Compound; Space group; Case; Method; Result
MgNSe3; R-3; two-dimensional structure, 2 layers; rev-vdW-DF2; electron work function 5.5 eV
AlLaO3; I4/mcm; neutral Vac_La center, 40-atom cell, from the pure elements; GGA-PBE; ΔE_f 11.9 eV